With r2SCAN+rVV10, we obtain for adsorbed SiH₃(NiPr₂) on a bare monoclinic HfO₂ (001) surface (coverage 0.95 per nm², reacted: split into SiC6H16N (on Hf and O) and H (on Hf), 1 Si-H bond opened) (remark: not checked against measurements; the surface is metastable, as it has a lower form; other products may be lower) an energy change on reactive adsorption of the gas-phase molecule (negative if exothermic) of -2.68 eV. Calculations on adsorbed methanol on the bare (110) surface of niobium (coverage 0.81 per nm², reacted: split into CH3O (on Nb) and H (on Nb), 1 O-H bond opened) with rev-vdW-DF2 (remark: the same calculation in r2SCAN+rVV10 missed its lab check; other products may be lower) yield an energy change on reactive adsorption of the gas-phase molecule (negative if exothermic) of -3.14 eV. Calculations on the MoCl₅/wurtzite ZnO(101̄0) adsorption system, fluorinated surface with 11.9 fluorine atoms/nm² (coverage 0.75 per nm², reacted: split into MoCl4 (on O and Zn) and Cl (on Zn), 1 Mo-Cl bond opened) with HSE06-D3//r2SCAN+rVV10 (remark: not checked against measurements; the surface is metastable, as it has a lower form; other products may be lower) yield an energy change on reactive adsorption of the gas-phase molecule (negative if exothermic) of -2.69 eV. Calculations on InMe3 adsorbed on GaAs(100)-(2×2), ending in As-S pairs (coverage 0.78 per nm², reacted: split into InC2H6 (on As and S) and CH3 (on As), 1 In-C bond opened) with rev-vdW-DF2//r2SCAN+rVV10 (remark: not checked against measurements; other products may be lower) yield an energy change on reactive adsorption of the gas-phase molecule (negative if exothermic) of -1.68 eV. With r2SCAN+rVV10, we obtain for Hf(NMe2)4 adsorbed on bare anatase TiO2(001) (coverage 0.78 per nm², reacted: split into HfC6H18N3 (on O and Ti) and C2H6N (on Ti), 1 Hf-N bond opened) (remark: not checked against measurements; the real surface's reconstruction is left out; the surface is metastable, as it has a lower form; other products may be lower) an energy change on reactive adsorption of the gas-phase molecule (negative if exothermic) of -5.37 eV. With HSE06-D3//r2SCAN+rVV10, we obtain for B₂H₆ on the bare GaN(101̄0) surface (coverage 1.01 per nm², reacted: 1 of its B on 1 N, 1 of its H on 1 Ga, rearranged, and in the adsorbate 1 B-H bond opened) (remark: not checked against measurements; other products may be lower) an energy change on reactive adsorption of the gas-phase molecule (negative if exothermic) of -2.22 eV. With r2SCAN+rVV10 in VASP, we obtain for H2O2 adsorbed on bare Ta(110) (coverage 0.81 per nm², reacted: split into 2 × OH (on Ta), 1 O-O bond opened) (remark: this method missed its lab check) an energy change on reactive adsorption of the gas-phase molecule (negative if exothermic) of -8.32 eV. With HSE06-D3//r2SCAN+rVV10, we obtain for SiH2I2 adsorbed on Si0.5Ge0.5(100)-(2×1), with one Cl on each dimer atom (coverage 0.82 per nm², reacted: split into SiH2ClI (with Cl from the surface, unbound) and I (on Ge), 1 I-Si bond opened) (remark: not checked against measurements; one random arrangement of the alloy; other products may be lower) an energy change on reactive adsorption of the gas-phase molecule (negative if exothermic) of -0.89 eV. With r2SCAN+rVV10, we obtain for HfCp(NMe2)3 adsorbed on bare C54-TiSi2(001) (coverage 0.64 per nm², reacted: split into HfC6H18N3 (on Si and Ti) and C5H5 (on Ti), 5 Hf-C bonds opened) (remark: not checked against measurements; the thin slab distorts; the surface is metastable, as it has a lower form; other products may be lower) an energy change on reactive adsorption of the gas-phase molecule (negative if exothermic) of -2.41 eV. With ωB97M-V//r2SCAN+rVV10, we obtain for SiH₂Cl₂* on rutile GeO₂(110) fluorinated with 5.6 on-top and 5.6 bridging F per nm² (coverage 0.93 per nm², reacted: split into SiHFCl2 (with F from the surface, unbound) and H (on Ge), 1 Si-H bond opened) (remark: not checked against measurements; depends on the slab's thickness; other products may be lower) an energy change on reactive adsorption of the gas-phase molecule (negative if exothermic) of -1.32 eV. With rev-vdW-DF2//r2SCAN+rVV10, we obtain for hexafluoroacetylacetone (enol) adsorbed on fluorinated bixbyite Y2O3(111), with 3.1 bridging F per nm² (coverage 0.52 per nm², reacted: split into C5HO2F6 (on Y) and H (on O), 1 O-H bond opened) (remark: not checked against measurements; other products may be lower) an energy change on reactive adsorption of the gas-phase molecule (negative if exothermic) of -2.56 eV. Calculations on F₂ adsorbed on the clean La₂O₃(0001) surface of the hexagonal phase (coverage 0.83 per nm², reacted: split into 2 × F (on La), 1 F-F bond opened) with rev-vdW-DF2//r2SCAN+rVV10 (remark: not checked against measurements) yield an energy change on reactive adsorption of the gas-phase molecule (negative if exothermic) of -5.18 eV. With r2SCAN+rVV10, we obtain for CF₂ on unpassivated, bare Ni(100) (coverage 1.04 per nm², reacted: split into CF (on Ni) and F (on Ni), 1 C-F bond opened) (remark: this method missed its lab check; other products may be lower) an energy change on reactive adsorption of the gas-phase molecule (negative if exothermic) of -4.63 eV. Calculations on Hf(NMe2)4 adsorbed on bare tetragonal SrTiO3(001), TiO2-ended (coverage 0.83 per nm², reacted: split into HfC6H18N3 (on O and Ti) and C2H6N (on Ti), 1 Hf-N bond opened) with rev-vdW-DF2//r2SCAN+rVV10 (remark: not checked against measurements; the real surface's reconstruction is left out; other products may be lower) yield an energy change on reactive adsorption of the gas-phase molecule (negative if exothermic) of -4.73 eV. With rev-vdW-DF2//r2SCAN+rVV10, we obtain for InMe3 adsorbed on chlorinated α-Al2O3(0001), with 5.1 terminal Cl and 5.1 bridging OH per nm² (coverage 0.73 per nm², reacted: split into InC2H6Cl (with Cl from the surface, on Cl) and CH3 (on Al), 1 In-C bond opened) (remark: not checked against measurements; other products may be lower) an energy change on reactive adsorption of the gas-phase molecule (negative if exothermic) of -0.91 eV.